When In_Ti in a-Ti47N33O20 (mean over sites) is calculated with RPBE on r2SCAN geometries (remark: not checked against measurements; a learned potential made the glass; only 2 sites gave a value; sites were chosen for an easy hop of the host's atom), the binding energy to a neighbouring Ti vacancy (positive if they attract) is 0.26 eV, the barrier to hop into a neighbouring Ti vacancy is 0.24 eV and the activation energy of the vacancy hop relative to Ti's own (barrier difference less binding) is -0.98 eV.

When rhodium incorporated on the zinc sublattice in zinc oxide ZnO (charge +2, spin 1/2, about Cs symmetry, nucleus: O with 1 Rh at 1.93 Å and 3 Zn at 2.00 to 2.09 Å, 1.93 Å from the atom with the most spin, mean of 2 alike) is calculated with DFT-HSE06, the principal ¹⁷O hyperfine value (smallest in size) is -10.2 MHz, the principal ¹⁷O hyperfine value (middle in size) is -13.7 MHz, the principal ¹⁷O hyperfine value (largest in size) is -81.3 MHz and the core-polarization part of the isotropic ¹⁷O hyperfine coupling is 18.0 MHz.

We ran DD-PBE0 on HSE06 geometries on magnesium incorporated on the silicon sublattice adjacent to boron incorporated on the carbon sublattice in 4H-SiC in P63mc, hexagonal (4H polytype, charge -2, spin 1/2, on the quasi-cubic site of C and the quasi-cubic site of Si, about C3v symmetry, nucleus: Si with 1 B at 1.89 Å and 3 C at 1.89 to 1.92 Å, 1.89 Å from the atom with the most spin, mean of 3 alike) and found that its net spin on the atom (in its Voronoi cell) is 0.020 electrons.

We ran DD-r2SCAN on arsenic incorporated on the aluminum sublattice in α-Al2O3 in R-3c, rhombohedral (net spin 0 μB at charge +2 and 1 μB at charge +1) (remark: one charge is never the lowest (negative U)) and found that its transition level above valence band (+2/+1) is 5.24 eV and its transition level below conduction band (+2/+1) is 4.91 eV.

We ran ωB97M-V/SMD//B3LYP-D4 with 12 explicit outer waters and a learned potential's vibrations on the aqueous conversion of [La(HSO4)(H2O)7]²⁺ (square antiprismatic, singlet, ligand bound by 1 sulfuryl O, protonated at sulfuryl O) to [La(HSO4)(H2O)8]²⁺ (capped square antiprismatic, singlet, ligand bound by 1 sulfuryl O, protonated at sulfuryl O) (balanced by liquid water; ligand, in any protonation state: sulfate) (remark: not checked against measurements; unsure by about 10 kJ/mol) and found that its standard Gibbs energy change at 25 °C is 3.0 kJ/mol.

When AlH2(CH3)* → AlH(CH3)* + H* on Al/Cu-terminated η2-CuAl(001) (axes b < c < a) is calculated with rev-vdW-DF2, the Al-H distance in the transition state (breaking bond) is 2.45 Å, the magnitude of the transition state's imaginary frequency (rigid slab) is 346 cm-1, the net Bader charge on the adsorbate in the transition state is -0.10 e and the zero-point correction to the forward barrier is -0.07 eV.

We ran DFT-r2SCAN on brittle cleavage on a (10-10) plane containing an interstitial oxygen layer in gallium nitride GaN in P63mc, hexagonal (wurtzite structure, 1.51 O per nm² or 1 per 4 primitive cells of the plane, neutral cell, cut between atomic planes 1.84 Å apart, with Ga and N outermost on both sides, with O in the crystal before cleaving) and found that its Bader charge of O is -0.94 e, its shortest O-N distance is 1.46 Å and its expansion normal to the sheet is 0.10 Å.

We ran DFT-HSE06 on carbon incorporated on the oxygen sublattice in cassiterite (SnO2) (net spin 1 μB at charge +5 and 0 μB at charge +4, in a metastable form at charge +5) (remark: it has rearranged away from the named sites; one charge is never the lowest (negative U); the same atoms are lower as another defect; an unsure charge correction) and found that its transition level above valence band (+5/+4) is 0.69 eV and its transition level below conduction band (+5/+4) is 2.17 eV.

When the etch step (*NH)3SiF + HF(g) + NH3(g) → (*NH)2SiF2 + *NH2 + NH3(g) (HF breaking the Si-N back bond, with NH3 as the proton's relay; NH in place of three of the site's O neighbours) on α-cristobalite SiO2(101) with 4.9 single Si-OH groups per nm² (1.63 nm² cell) is calculated with HSE06-D3(BJ)//r2SCAN+rVV10 (remark: r2SCAN+rVV10 missed its lab check on barriers; a higher saddle may lie on the way; the saddle covers only a later part of the step; the saddle covers only part of the step), the activation barrier (from the adsorbed state) is 0.97 eV, the transition-state energy (relative to the separated reactants) is -0.53 eV, the reverse barrier (from the adsorbed products) is 0.51 eV and the overall barrier (largest rise from any state to a later one, desorption included) is 1.07 eV.

When the band of the O-H stretch of weakly hydrogen-bonded OH bonded to Ge and Hf (one mode per cell) at the reacting site after the step O-H* + HfCl4 → O-HfCl3* + HCl on Ge(100)-(2×1), with one OH and one H on each dimer, and every OH on the same side of the row (1.3 nm² cell) is calculated with r2SCAN+rVV10 (remark: not checked against measurements; the product may have lower forms), the infrared intensity (per cell, field normal to the surface) is 23 km/mol.

When a molybdenum interstitial defect in gallium phosphide GaP (in the lowest form on its migration path) is calculated with DFT-PBEsol (remark: not checked against measurements), the isotropic principal value of the elastic dipole (positive if it expands the crystal) (charge 0) is 2.5 eV.

We ran ωB97M-V/SMD//B3LYP-D4 on the second transition state in the aqueous cleavage of the Ge-Ge bond of Ge(GeH3)(OH)2-GeH3 (a cluster model of germanium) by HF (2 further explicit waters, etchant at 1 mol/L, direct path with no adduct; at this point: H transfer) and found that its intrinsic atomic orbital charge on the central Ge is 1.40 e and its intrinsic atomic orbital charge on the leaving Ge is -0.24 e.

When the reaction AlH3(N(CH3)3)* → AlH2(N(CH3)3)* + H* on Ir(111) precovered with 6.8 Cl per nm² (1.03 nm² cell) is calculated with r2SCAN+rVV10//rev-vdW-DF2 (remark: the same calculation in rev-vdW-DF2 missed its lab check on clean surfaces' barriers; the saddle has no imaginary mode on a rigid slab), the energy of the transition state relative to the gas-phase reactant is -5.23 eV.

We ran DFT-HSE06 on interstitial H in amorphous In-Sn oxide (In:Sn = 9:1) (153-atom sample no. 1, Fermi level at the conduction band minimum, against ½H2) (remark: a learned potential made the glass; not checked against measurements) and found that its formation energy at the most stable site (charge +1) is -1.80 eV and its formation energy at the most stable site (charge -1, counting only the hydride at -1) is 1.51 eV.

We ran rev-vdW-DF2 on (CH3)2NNH2 adsorbed on Ru(0001) precovered with 1.3 hfac per nm² (1.59 nm² cell, hfac: hexafluoroacetylacetonate) and found that its net Bader charge on the adsorbate is 0.30 e, its work function change on adsorption is -0.70 eV and its highest harmonic wavenumber of the adsorbate is 3289 cm-1.

When the recoil ejection of O from the surface of fluorinated anatase TiO2(001), with 4.7 terminal F per nm² (kick along the outward normal to the O atom, which has 2 O-Ti bonds to the surface and lies 0.91 Å below the highest atom, 1.28 nm² cell at 0 K) is calculated with r2SCAN+rVV10 on r2SCAN geometries (remark: not checked against measurements), the frozen-atom removal energy (to take neutral O far away with every atom frozen) is 8.94 eV.